{"formula": "Mg5ZnIn", "sg": "P4/mmm", "xc": "r²SCAN", "ε″ (interband, 0.5 eV)": 95, "ε″ (interband, 0.75 eV)": 39, "ε″ (interband, 1 eV)": 22, "ε″ (interband, 1.25 eV)": 30, "ε″ (interband, 1.5 eV)": 41, "ε″ (interband, 2 eV)": 17}
{"formula": "BiPd₅Se₂", "sg": "No. 139", "xc": "r²SCAN+rVV10", "ε″ (interband, 3 eV)": 9.6, "ε″ (interband, 5 eV)": 6.6}
{"formula": "Ga₂Hf₆Ir", "sg": "No. 189", "xc": "r²SCAN", "ε″ (interband, 0.5 eV)": 63, "ε″ (interband, 0.75 eV)": 35, "ε″ (interband, 1 eV)": 24, "ε″ (interband, 1.25 eV)": 22, "ε″ (interband, 1.5 eV)": 19, "ε″ (interband, 2 eV)": 17}
{"formula": "Ag₂Au₃S₃", "sg": "No. 5", "xc": "r²SCAN+rVV10", "ε″ (interband, 3 eV)": 7.0, "ε″ (interband, 5 eV)": 7.4}
{"formula": "L12 TiIr3", "sg": "Pm-3m", "xc": "r²SCAN", "ε″ (interband, 3 eV)": 40, "ε″ (interband, 5 eV)": 8.0}
{"formula": "CaPt₆Sc₅", "sg": "No. 65", "xc": "r²SCAN", "ε″ (interband, 3 eV)": 3.6, "ε″ (interband, 5 eV)": 16}
{"formula": "Ba2CaRuO6", "sg": "Fm-3m", "xc": "r²SCAN", "ε″ (interband, 0.5 eV)": 1.3, "ε″ (interband, 0.75 eV)": 0.17, "ε″ (interband, 1 eV)": 0.15, "ε″ (interband, 1.25 eV)": 0.48, "ε″ (interband, 1.5 eV)": 0.88, "ε″ (interband, 2 eV)": 4.3}
{"formula": "GaGe₂La", "sg": "No. 123", "xc": "r²SCAN", "ε″ (interband, 0.5 eV)": 91, "ε″ (interband, 0.75 eV)": 84, "ε″ (interband, 1 eV)": 62, "ε″ (interband, 1.25 eV)": 45, "ε″ (interband, 1.5 eV)": 38, "ε″ (interband, 2 eV)": 18}
{"formula": "NdS₂", "sg": "No. 129", "xc": "r²SCAN", "ε″ (interband, 0.5 eV)": 2.2, "ε″ (interband, 0.75 eV)": 0.77, "ε″ (interband, 1 eV)": 0.72, "ε″ (interband, 1.25 eV)": 0.85, "ε″ (interband, 1.5 eV)": 0.98, "ε″ (interband, 2 eV)": 1.2}
{"formula": "Au₂InMg₂Sr", "sg": "No. 164", "xc": "r²SCAN", "ε″ (interband, 3 eV)": 7.4, "ε″ (interband, 5 eV)": 3.9}
{"formula": "PtZn2Al", "sg": "Pmmn", "xc": "r²SCAN", "ε″ (interband, 0.5 eV)": 62, "ε″ (interband, 0.75 eV)": 41, "ε″ (interband, 1 eV)": 24, "ε″ (interband, 1.25 eV)": 18, "ε″ (interband, 1.5 eV)": 15, "ε″ (interband, 2 eV)": 16}
{"formula": "S₂Se₃Sn₆Te", "sg": "No. 12", "xc": "r²SCAN+rVV10", "ε″ (interband, 0.5 eV)": 6.4, "ε″ (interband, 0.75 eV)": 9.3, "ε″ (interband, 1 eV)": 13, "ε″ (interband, 1.25 eV)": 15, "ε″ (interband, 1.5 eV)": 21, "ε″ (interband, 2 eV)": 25}
{"formula": "HfS", "sg": "No. 194", "xc": "r²SCAN", "ε″ (interband, 0.5 eV)": 39, "ε″ (interband, 0.75 eV)": 36, "ε″ (interband, 1 eV)": 32, "ε″ (interband, 1.25 eV)": 27, "ε″ (interband, 1.5 eV)": 23, "ε″ (interband, 2 eV)": 19}
{"formula": "Ga₄Pt₄Y₃", "sg": "No. 71", "xc": "r²SCAN", "ε″ (interband, 0.5 eV)": 82, "ε″ (interband, 0.75 eV)": 48, "ε″ (interband, 1 eV)": 33, "ε″ (interband, 1.25 eV)": 27, "ε″ (interband, 1.5 eV)": 26, "ε″ (interband, 2 eV)": 16}
{"formula": "La₃Pd₄Zn₄", "sg": "No. 12", "xc": "r²SCAN", "ε″ (interband, 0.5 eV)": 90, "ε″ (interband, 0.75 eV)": 53, "ε″ (interband, 1 eV)": 40, "ε″ (interband, 1.25 eV)": 28, "ε″ (interband, 1.5 eV)": 21, "ε″ (interband, 2 eV)": 11}
{"formula": "AgGa₃Ge₂Y₃", "sg": "No. 189", "xc": "r²SCAN", "ε″ (interband, 3 eV)": 19, "ε″ (interband, 5 eV)": 6.7}
{"formula": "Mg₄Pd₄Pt₅", "sg": "No. 87", "xc": "r²SCAN", "ε″ (interband, 0.5 eV)": 79, "ε″ (interband, 0.75 eV)": 61, "ε″ (interband, 1 eV)": 51, "ε″ (interband, 1.25 eV)": 41, "ε″ (interband, 1.5 eV)": 33, "ε″ (interband, 2 eV)": 22}
{"formula": "Ba2Ag3InSn4", "sg": "P-4m2", "xc": "r²SCAN", "ε″ (interband, 3 eV)": 13, "ε″ (interband, 5 eV)": 5.3}
{"formula": "AuSb2Se", "sg": "C2/m", "xc": "r²SCAN", "ε″ (interband, 0.5 eV)": 96, "ε″ (interband, 0.75 eV)": 90, "ε″ (interband, 1 eV)": 61, "ε″ (interband, 1.25 eV)": 39, "ε″ (interband, 1.5 eV)": 29, "ε″ (interband, 2 eV)": 12}
{"formula": "Ag₃Zn₄", "sg": "No. 139", "xc": "r²SCAN", "ε″ (interband, 0.5 eV)": 42, "ε″ (interband, 0.75 eV)": 27, "ε″ (interband, 1 eV)": 13, "ε″ (interband, 1.25 eV)": 7.0, "ε″ (interband, 1.5 eV)": 8.4, "ε″ (interband, 2 eV)": 18}
{"formula": "CoPd₃", "sg": "No. 166", "xc": "r²SCAN", "ε″ (interband, 0.5 eV)": 78, "ε″ (interband, 0.75 eV)": 64, "ε″ (interband, 1 eV)": 44, "ε″ (interband, 1.25 eV)": 37, "ε″ (interband, 1.5 eV)": 28, "ε″ (interband, 2 eV)": 21}
{"formula": "Fe₃Ga", "sg": "No. 139", "xc": "r²SCAN", "ε″ (interband, 3 eV)": 16, "ε″ (interband, 5 eV)": 6.3}
{"formula": "LaMgSn", "sg": "No. 194", "xc": "r²SCAN", "ε″ (interband, 0.5 eV)": 39, "ε″ (interband, 0.75 eV)": 25, "ε″ (interband, 1 eV)": 23, "ε″ (interband, 1.25 eV)": 29, "ε″ (interband, 1.5 eV)": 25, "ε″ (interband, 2 eV)": 12}
{"formula": "Ca₂GeZn₂", "sg": "No. 12", "xc": "r²SCAN", "ε″ (interband, 3 eV)": 11, "ε″ (interband, 5 eV)": 4.9}
{"formula": "Y4GaCTe", "sg": "Cmcm", "xc": "r²SCAN", "ε″ (interband, 3 eV)": 9.2, "ε″ (interband, 5 eV)": 7.1}
{"formula": "Al₂Sn₄Y₃", "sg": "No. 12", "xc": "r²SCAN", "ε″ (interband, 0.5 eV)": 43, "ε″ (interband, 0.75 eV)": 30, "ε″ (interband, 1 eV)": 24, "ε″ (interband, 1.25 eV)": 25, "ε″ (interband, 1.5 eV)": 25, "ε″ (interband, 2 eV)": 24}
{"formula": "Al₈CoSc₂", "sg": "No. 123", "xc": "r²SCAN", "ε″ (interband, 3 eV)": 18, "ε″ (interband, 5 eV)": 12}
{"formula": "Au₆GeMg", "sg": "No. 123", "xc": "r²SCAN", "ε″ (interband, 3 eV)": 10, "ε″ (interband, 5 eV)": 5.8}
{"formula": "Pd₃Zn", "sg": "No. 139", "xc": "r²SCAN", "ε″ (interband, 3 eV)": 10, "ε″ (interband, 5 eV)": 5.0}
{"formula": "La2CuZn16", "sg": "R3m", "xc": "r²SCAN", "ε″ (interband, 0.5 eV)": 108, "ε″ (interband, 0.75 eV)": 58, "ε″ (interband, 1 eV)": 42, "ε″ (interband, 1.25 eV)": 38, "ε″ (interband, 1.5 eV)": 33, "ε″ (interband, 2 eV)": 31}
{"formula": "Ca2Au3Ga4Sb", "sg": "P-4m2", "xc": "r²SCAN", "ε″ (interband, 3 eV)": 14, "ε″ (interband, 5 eV)": 5.1}
{"formula": "Ir₄MgSn₆", "sg": "No. 121", "xc": "r²SCAN", "ε″ (interband, 3 eV)": 19, "ε″ (interband, 5 eV)": 12}